crystal	space group	case	functional	remark	result
NiCl2(NH3) → NiCl2 + NH3 (gas phase)	-	-	PBE0-D3(BJ)//ωB97X-D3(BJ)	not checked against measurements	dissociation energy at 0 K 1.20 eV
isolated Cu atom on Ru(0001) precovered with 1/4 monolayer of C	-	-	transition-state theory on RPBE with r²SCAN+rVV10's prefactor	not checked against measurements; the added element's arrangement is assumed	surface-diffusion hop rate per path, lowest-barrier direction, 25 °C 9.1e+08 s⁻¹; surface-diffusion hop rate per path, lowest-barrier direction, 100 °C 4.6e+09 s⁻¹; surface-diffusion hop rate per path, lowest-barrier direction, 250 °C 2.9e+10 s⁻¹; surface-diffusion hop rate per path, lowest-barrier direction, 400 °C 8e+10 s⁻¹
germanium (100)-(2×1) with a single chlorine on each dimer atom	-	etch step (*Ge)GeCl3 + *Ge-Cl → *Ge-*Ge + GeCl4(g), where the two that stay were already bonded before the step (GeCl4 leaving, with a neighbour's Cl; once the site has reacted with 2 HCl), lateral cell area of 1.28 nm²	RPBE//r²SCAN+rVV10	r2SCAN+rVV10 missed its lab check on barriers; includes the strain of a crowded layer	reaction barrier 0.38 eV; E_a,rev (from the adsorbed products) 0.68 eV
cubic NiAl	No. 221	(112) antiphase boundary, 1/2[11-1] translation across the fault plane	LDA on r²SCAN geometries	the same calculation in r2SCAN missed its lab check	fault energy per unit area 846 mJ/m²
2H-WSe2	No. 194	gold at an interstitial site	r²SCAN+rVV10	the spin is unsure; a lower state may be missing	number of unpaired spins in charge state +1 0.0; number of unpaired spins in charge state 0 1; number of unpaired spins in charge state -1 0.0; Au site-projected magnetic moment inside the PAW augmentation sphere, defect charge 0 0.13 Bohr magnetons
K adatom on free-standing graphene with a 21.8° tilt grain boundary of pentagon-heptagon pairs	-	-	HSE06+rVV10 on r²SCAN+rVV10 geometries	the same calculation in r2SCAN+rVV10 missed its lab check	binding energy at the most stable site, relative to the free atom (positive = bound) 1.85 eV; E_TS − E_free atom for penetration through the sheet 12.48 eV; energy at the most stable site relative to an adatom on the pristine sheet -0.52 eV; energy change from an adatom on the pristine sheet to the transition state for crossing the sheet 13.81 eV
the reaction C6H6* → cyclo[CCHCHCHCHCH]* + H* on N/Ti-terminated TiN(100)	-	-	rev-vdW-DF2	not checked against measurements	reaction energy for separately adsorbed reactants and products 1.14 eV
uncovered (111) face of copper	-	O atom (in CO; bonded to C) of reacted tricarbonyl(1,3-cyclohexadiene)ruthenium (split into C8H8O2Ru (on Cu) and CO (on Cu)), coverage 1.14 × 10¹⁴ cm⁻²	RPBE ΔSCF on r²SCAN+rVV10 geometries	its lab check passed, but had no case like this; other products may be lower	O 1s binding energy (referenced to the Fermi level, calibrated to one measured line) 531.37 eV
TiCl4 on the fully Si–OH terminated 4H-SiC(0001) surface	-	molecularly adsorbed at 1.02 per nm²	r²SCAN+rVV10	an idealized termination	shortest adsorbate-surface Cl(ads)···H(surf) contact (non-bonded) 2.72 Å; largest change in Ti-Cl bond length on adsorption 0.003 Å
sinoite (Si2ON2)	-	hafnium-for-silicon substitution	r²SCAN with HSE06 band edges	-	highest thermodynamically stable charge state 1 e; lower end of the stable charge-state range -2 e
SiO2 on polar 4H-SiC surfaces	-	added N atom (bonded to 3 C at 1.54 to 1.58 Å; 3.2 Å into the 4H-SiC from the interface at the Si face (0001) of 4H-SiC) at a C vacancy with 3 N in place of 3 Si beside it (charge +2; spin moment 1 μB; 3.7 Å into the 4H-SiC from the interface at the Si face (0001) of 4H-SiC) in a stack	PBEsol ΔSCF on HSE06 geometries	atoms' shifts narrowly missed their lab check; one small model of the interface; the mean of any spin-split line; includes a wider rearrangement of the stack; atoms move off their sites	N 1s binding energy relative to the 4H-SiC valence band maximum, calibrated to one measured line 398.93 eV
gaseous BBrI	-	name: bromoiodoboron	ωB97X-D3(BJ)	-	harmonic wave number ν̃ of vibration 1 of 3 in order of increasing energy 146 cm⁻¹; harmonic wave number ν̃ of vibration 2 of 3 in order of increasing energy 513 cm⁻¹; harmonic wave number ν̃ of vibration 3 of 3 in order of increasing energy 843 cm⁻¹